Calculated properties

r2SCAN0 gives Lu5CdSc5SiO18 (Pc) a heat of formation of -3.6 eV per atom.

r²SCAN predicts that orthorhombic NiO<sub>2</sub>Sr (Cmcm, orthorhombic) has a heat of formation of -2.0 eV per atom.

r²SCAN predicts that hexagonal HoOs<sub>4</sub>Sc (P6<sub>3</sub>mc, hexagonal) has a heat of formation of -0.4 eV per atom.

r²SCAN gives tetragonal BiGdO<sub>16</sub>Zr<sub>6</sub> (I-4m2, tetragonal) a heat of formation of -3.3 eV per atom.

r²SCAN gives Chevrel-phase Mo<sub>6</sub>PuSe<sub>8</sub> a heat of formation of -0.8 eV per atom.

r²SCAN predicts that monoclinic Fe<sub>4</sub>MnPSe<sub>4</sub> (P2/c, monoclinic) has a heat of formation of -0.4 eV per atom.

r²SCAN gives orthorhombic Co<sub>3</sub>ScSi<sub>2</sub> (Imma, orthorhombic) (non-spin-polarized) a heat of formation of -0.6 eV per atom.

HSE06 predicts that monoclinic KLaMnO<sub>6</sub>W (P2<sub>1</sub>, monoclinic) has a heat of formation of -2.5 eV per atom.